{"formula": "an isolated pair of neutral F and Cu atoms", "case": "lowest electronic state found, head-on collision, by centre-of-mass energy", "xc": "scalar-relativistic PBE0", "remark": "not checked against measurements", "minimum internuclear distance at a collision energy of 1 eV [angstrom]": 1.310, "minimum internuclear distance at a collision energy of 3 eV [angstrom]": 1.262, "minimum internuclear distance at a collision energy of 10 eV [angstrom]": 1.153, "minimum internuclear distance at a collision energy of 30 eV [angstrom]": 0.998, "minimum internuclear distance at a collision energy of 100 eV [angstrom]": 0.782, "minimum internuclear distance at a collision energy of 300 eV [angstrom]": 0.579}
{"formula": "wurtzite AlN with Zn on 4.17% of the cation sites and Hf on 4.17% of the cation sites", "case": "stress-free, one quasi-random Al44Zn2Hf2N48 cell", "xc": "DFT (r2SCAN)", "remark": "the same calculation in r2SCAN+rVV10 missed its lab check", "in-plane optical dielectric constant (perpendicular to c)": 4.37, "high-frequency dielectric constant parallel to the c axis": 4.59}
{"formula": "B1 MgO with 2 substitutional Be on the Mg sublattice per 16-formula-unit supercell", "case": "one quasi-random cell, (111) film clamped to the lattice of VN, space group P1, pseudocubic axes a ≤ b ≤ c", "xc": "DFT (PBEsol)", "remark": "the same calculation in r2SCAN+rVV10 missed its lab check; r2SCAN+rVV10 missed a lab check of how strain shifts anatase's soft mode", "soft-mode frequency along the a axis [1/cm]": 483, "soft-mode frequency ωs in the b direction [1/cm]": 478, "soft-mode frequency along the c axis [1/cm]": 393, "proportion of the ionic dielectric response along a arising from the soft phonon": 0.13, "fraction of the b-axis ionic permittivity due to the soft mode": 0.12, "fraction of the c-axis ionic permittivity due to the soft mode": 0.11}
{"formula": "gas-phase dissociative ionization e⁻ + BMeI → BMe⁺ + I + 2 e⁻", "xc": "ωB97M-V//ωB97X-D3(BJ)", "remark": "not checked against measurements", "thermochemical threshold at 0 K [eV]": 11.06}
{"formula": "gas-phase reaction BCl3(SMe2) → BCl3 + Me2S", "xc": "a collision-limit estimate on PBE0-D3(BJ)", "remark": "not checked against measurements", "upper limit of log10 k∞ (k∞ in s⁻¹) at 200 °C": 10.2, "upper limit of log10 k∞ (k∞ in s⁻¹) at 300 °C": 11.5, "upper limit of log10 k∞ (k∞ in s⁻¹) at 400 °C": 12.5}
{"formula": "C(0001) (graphite)", "case": "one impact of a neutral 5 eV Ar atom, at peak projectile force in an impact at 45° to the surface normal on a slab at 0 K, incoming line at perpendicular distances of 1.42 and 0.43 Å from two uppermost C atoms", "xc": "r²SCAN+rVV10 on r²SCAN geometries", "remark": "not checked against measurements; one trajectory, not a mean", "potential energy with respect to the substrate at rest and the projectile at infinite separation [eV]": 1.61}
{"formula": "wurtzite AlN", "sg": "P63mc", "case": "Ge on N's site, net spin 1 μB at charge 0 and 0 μB at charge -1", "xc": "hybrid DFT (HSE06)", "remark": "such values missed their lab check", "emission bandwidth at 0 K for electron capture by a center of charge 0 [eV]": 0.49, "luminescence band width at 0 K for capture of a hole by the defect with charge -1 [eV]": 0.48}
{"formula": "gaseous WCl5(SH)⁻", "case": "doublet, anion of: pentachloro(sulfanyl)tungsten", "xc": "ωB97X-D3(BJ)", "zero-point energy correction [eV]": 0.436, "lowest harmonic vibrational frequency [1/cm]": 77, "ω_max (harmonic) [1/cm]": 2733}